Computed values

When the reaction Si-O + H2O → Si-OH + H-O of one molecule with one Si-O bond in densified a-SiO$_{2}$ (lowest found in a search over such bonds) is calculated with r2SCAN on r2SCAN+rVV10 geometries (remark: barely checked against measurements; the glass is a bond-switching model; probably about 0.2 eV too low, to judge by coupled cluster on molecules), the energy of the activated complex relative to the free gas and the bare glass is 0.23 eV. We ran rev-vdW-DF2//r2SCAN+rVV10 on the reaction AlMe3 → AlMe2* + Me* (AlMe3 = trimethylaluminium) at a full inhibitor layer of aniline (bound by aniline → C6H6N* + ½ H2; 1.9 per nm²), less one molecule per cell, on bare (0001) face of ruthenium (1.57 nm² cell) (remark: not checked against measurements; other bonds change too) and found that its apparent activation energy relative to the separated reactants is -2.24 eV and its energy of the adsorbed products relative to the separated reactants is -2.49 eV. We ran HSE06-D3(BJ)//r2SCAN+rVV10 on the reaction O-H* + Ru(tmm)(CO)3 → O-Ru(CO)3(tmm·H)* (Ru(tmm)(CO)3 = tricarbonyl(trimethylenemethane)ruthenium) at a full inhibitor layer of trimethoxy(propyl)silane (bound by Si(nPr)(OMe)3 + H* → SiC5H13O2* + CH4O; 2.5 per nm²), less one molecule per cell, on a-HfO$_{2}$ slab with 6.7 surface OH per nm² (1.19 nm² cell) (remark: not checked against measurements; one patch of a glass that a learned potential made) and found that its apparent activation energy relative to the separated reactants is 1.01 eV, its activation barrier from the adsorbed state is 1.76 eV and its ΔE$_{TS}$ = E$_{TS}$(with inhibitor) − E$_{TS}$(without inhibitor), best site on each surface is 0.61 eV. We ran optB88-vdW//r2SCAN+rVV10 on the reaction O-H* + MoCp2H2 → O-MoH2(C5H5)* + CpH (MoCp2H2 = bis(cyclopentadienyl)dihydridomolybdenum) at a full inhibitor layer of aniline (bound by aniline + OH* → C6H6N* + H2O; 4.5 per nm²), less one molecule per cell, on a-Al$_{2}$O$_{3}$ slab with 7.2 surface OH per nm² (1.11 nm² cell) (remark: not checked against measurements; from a constrained structure, not a true saddle; one patch of a glass that a learned potential made; the slab has a lower form) and found that its apparent activation energy relative to the separated reactants is 5.25 eV, its activation barrier from the adsorbed state is 6.07 eV and its ΔE$_{TS}$ = E$_{TS}$(with inhibitor) − E$_{TS}$(without inhibitor), best site on each surface is 4.93 eV. When the reaction N-H* + HfCl4 → N-HfCl3* + HCl at a full inhibitor layer of 1,2,4-triazole (bound by triazole + NH2* → C2H2N3* + NH3; 3.4 per nm²) on amorphous Si$_{3}$N$_{4}$ surface with 4.3 NH$_{2}$ nm⁻² and 4.3 NH nm⁻² (1.16 nm² cell) is calculated with ωB97M-V//r2SCAN+rVV10 (remark: not checked against measurements; its edge-sharing tetrahedra may be unusually reactive; one patch of a glass that a learned potential made; the slab has a lower form), the apparent activation energy relative to the separated reactants is 0.28 eV, the activation barrier from the adsorbed state is 2.08 eV, the ΔE$_{TS}$ = E$_{TS}$(with inhibitor) − E$_{TS}$(without inhibitor), best site on each surface is 1.60 eV, the energy of the adsorbed products relative to the separated reactants is -0.29 eV and the energy of the separated products relative to the separated reactants is 0.07 eV. When the reaction MeSO3H → CH3O3S* + H* (by C-H scission; MeSO3H = methanesulfonic acid) on bare W(110) (1.13 nm² cell) is calculated with rev-vdW-DF2//r2SCAN+rVV10 (remark: r2SCAN+rVV10 missed its lab check on barriers; a lower path may exist), the apparent activation energy relative to the separated reactants is -0.42 eV.